DFT results

Crystal, Symmetry, Functional, Remark, Mixing enthalpy with respect to Cmc21 MgZn3O4 and Cmc21 MgCd3O4 [meV/atom]
MgZnCd2O4, "Cmc21, no. 36", AM05, doubtful: it includes the strain energy of another functional's geometry, 4.898